formula	space group	method	result
Bi2 Hf1 Mg1 Ni2	I-42d	DFT (r2SCAN)	mean Bader charge (Mg) 1.60 e; mean Bader charge (Hf) 1.56 e; mean Bader charge (Ni) -0.93 e; mean Bader charge (Bi) -0.64 e
Mn2 O9 Sc1 Sr3	P-3m1	r²SCAN+U	permittivity at 633 nm (ε1) 5.6; permittivity at 633 nm (ε2) 0.05
As1 Cu3 O6	Cmc2_1	DFT (r2SCAN)	formation energy -0.86 eV per atom
HgBeS2	Pna21	hybrid DFT (HSE06)	calculated band gap 2.58 eV
C1 V3 Zn3	Fd-3m	DFT (r2SCAN)	interband ε2 (3 eV) 19; interband ε2 (5 eV) 11
Sr2CuIrO6	I4/m	r²SCAN shifted to the HSE06 gap	refractive index at long wavelengths 2.80; electronic permittivity 7.87; refractive index at 589 nm 4.51; birefringence at long wavelengths 0.468; birefringence at 589 nm 2.212; onset of direct absorption at 1 per μm 1.89 eV
GdOs2Al2B	P4/mmm	DFT (r2SCAN)	field gradient Vzz (Gd) -12.6 ×10²¹ V/m²; field gradient's asymmetry (Gd) 0.00; quadrupole coupling size (Gd) 387 MHz; highest NQR line (Gd) 193 MHz; field gradient Vzz (Al) -1.03 ×10²¹ V/m²; field gradient's asymmetry (Al) 0.00
Br6 Cs1 K1 Os1	C2	r²SCAN+rVV10	hole mass (at 2° from a) 15 m_e